Calculated properties

When In on Sn's site in alpha-SnO in P4/nmm (charge -1, atom: Sn with 4 O at 2.18 to 2.26 Å, 3.6 Å from the defect) is calculated with PBEsol ΔSCF on r2SCAN geometries (remark: such values missed their lab check, which had only other elements), the core-level Sn 3d binding-energy shift (relative to the perfect crystal) is -0.25 eV.